Task: estimate the DSH result for rhombohedral Mg1 Sc2 Se6 Si1 (R3̄).
Answer: calculated band gap 1.40 eV

Q: What does HSE06 hybrid DFT give for rhombohedral Be1 Mg3 S2 Se2 (R3m) ((101̄0)-plane biaxial strain: -0.75%)?
A: The calculated band gap is 3.56 eV.

Task: estimate the MS2 result for cubic Mg1 O6 Pb1 Ta1 Y1 (F4̄3m).
Answer: calculated band gap 3.50 eV

Q: What does evGW0@r²SCAN give for monoclinic Be1 Hg3 Te5 Zn1 (Pm) ((001)-plane biaxial strain: -3%)?
A: The calculated band gap is 0.72 eV.

Q: What does HSE06 hybrid DFT give for rhombohedral Al1 C1 O1 Y1 (R3̄m) (uniaxial strain ε = -1.6% along [112̄0])?
A: The calculated band gap is 1.17 eV.

Task: estimate the r2SCAN meta-GGA result for trigonal Co1 Hf3 Ni2 Si3 (P3m1) (uniaxial strain ε = +4.5% along [0001]).
Answer: calculated band gap 0.00 eV

Q: What does DFT-LDA give for tetragonal Cd2 Sb1 Zr1 (I4̄m2) (at the lattice parameters of ZrZn₂Sb)?
A: The calculated band gap is 0.00 eV.

Task: estimate the LC-ωPBE result for rhombohedral Ag2 Bi1 I6 In1 (R3).
Answer: calculated band gap 7.15 eV

Task: estimate the evGW0@PBEsol result for trigonal Mg1 S4 Se2 Zn5 (P3m1) (under 3 GPa pressure).
Answer: calculated band gap 3.07 eV

Task: estimate the HSE06+D3(BJ) result for TiSe5 (Cmcm) (at 1 GPa).
Answer: calculated band gap 0.00 eV

Task: estimate the GW (G0W0 from r²SCAN) result for triclinic C₂₂H₁₀Cl₄N₂ (P1̄) (under 1.5 GPa pressure).
Answer: calculated band gap 3.09 eV

Task: estimate the GW (G0W0 from HSE06) result for trigonal Ge2 Sb1 Sc1 Te5 (P3m1).
Answer: calculated band gap 0.69 eV

Task: estimate the r2SCAN meta-GGA result for monoclinic O8 Rb1 S2 V1 (C2/m) (at the lattice parameters of KVS₂O₈).
Answer: calculated band gap 0.55 eV

Q: What does HSE06 hybrid DFT give for PbTe (P63mc)?
A: The calculated band gap is 0.24 eV.
In experiments on PbTe (phase not stated), the band gap is 0.31 eV (300 K, at L point).

Q: What does DFT (PBEsol) give for Os4Rh5 (I4/mmm)?
A: The calculated band gap is 0.00 eV.

Task: estimate the HSE06+D3 result for trigonal Al3 Ga5 Se7 Te1 (P3m1).
Answer: calculated band gap 1.21 eV